DFT results

We ran ωB97M-V//ωB97X-D3(BJ) on gaseous Fe(dmbd)(CO)3⁺ (doublet, cation of: tricarbonyl(2,3-dimethylbutadiene)iron) and found that its electronic energy of the quartet relative to the doublet is 0.47 eV.
We ran r2SCAN-D4//ωB97X-D3(BJ) on gaseous MnEt(CO)4⁺ (doublet, cation of: tetracarbonyl(ethyl)manganese) and found that its electronic energy of the quartet relative to the doublet is 1.16 eV.